Simulation summary

When ordered W0.25Mo0.75SeS in P3m1, No. 156 is calculated with r2SCAN + SOC (remark: The undoped crystal's own electrons and holes change the coefficient by 10 μV/K or more up to 10¹⁸ per cm³ at 600 K and up to 10¹⁹ at 900 K, and the second set's often at heavier doping and lower temperature too. Those values hang on the gap, and on giving electrons and holes the same relaxation time. r2SCAN usually makes a gap too narrow. HSE06 gives these bands a gap of 0.90 eV), the intrinsic carrier density at 300 K is 2.5e+14 cm⁻³, the intrinsic carrier density at 600 K is 2e+17 cm⁻³ and the intrinsic carrier density at 900 K is 2.6e+18 cm⁻³.
We ran HSE06 + SOC on ThOs4As12 in Im-3 and found that its intrinsic carrier density at 600 K is 1.6e+17 cm⁻³ and its intrinsic carrier density at 900 K is 2.6e+18 cm⁻³.
When CaZn2P2 in P-3m1, No. 164 is calculated with HSE06 + SOC, the intrinsic carrier density at 900 K is 7.4e+15 cm⁻³.
When ordered MoSe1.5S0.5 in P3m1, No. 156 is calculated with r2SCAN + SOC (remark: The undoped crystal's own electrons and holes change the coefficient by 10 μV/K or more up to 10¹⁹ per cm³ at 900 K, and the second set's often at heavier doping and lower temperature too. Those values hang on the gap, and on giving electrons and holes the same relaxation time. r2SCAN usually makes a gap too narrow. HSE06 gives these bands a gap of 1.19 eV), the intrinsic carrier density at 600 K is 3.4e+16 cm⁻³ and the intrinsic carrier density at 900 K is 1e+18 cm⁻³.
We ran HSE06 + SOC on Ba3Si2P4 in C2/c, No. 15 and found that its intrinsic carrier density at 600 K is 5.2e+14 cm⁻³ and its intrinsic carrier density at 900 K is 6e+16 cm⁻³.
We ran HSE06 + SOC on ZrGeSe3S in Cmc21 and found that its intrinsic carrier density at 600 K is 3.8e+14 cm⁻³ and its intrinsic carrier density at 900 K is 4.4e+16 cm⁻³.
When NdN in Fm-3m, No. 225 is calculated with r2SCAN + SOC (remark: The undoped crystal's own electrons and holes change the coefficient by 10 μV/K or more up to 10¹⁹ per cm³ at 300 K, up to 10²⁰ at 600 K and up to 10²⁰ at 900 K, and the second set's often at heavier doping and lower temperature too. Those values, of which some even have their sign reversed, hang on the gap, and on giving electrons and holes the same relaxation time. r2SCAN usually makes a gap too narrow. In the DFT code and without spin-orbit coupling, HSE06 gives these bands a gap of 0.58 eV), the intrinsic carrier density at 300 K is 1.6e+18 cm⁻³, the intrinsic carrier density at 600 K is 1.6e+19 cm⁻³ and the intrinsic carrier density at 900 K is 4.9e+19 cm⁻³.